Q: What does HSE06 give for the oxygen interstitial next to a fluorine-on-carbon substitution in 4H-SiC (4H, k site of the C sublattice, charge state 0 with S = 1/2, near-Cs symmetry) (remark: probably depends on the cell's size)?
A: The net spin magnetization summed over all C sites is 0.20 electrons, the net spin magnetization summed over all F sites is 0.02 electrons, the net spin magnetization summed over all O sites is 0.02 electrons and the net spin magnetization summed over all Si sites is 0.76 electrons.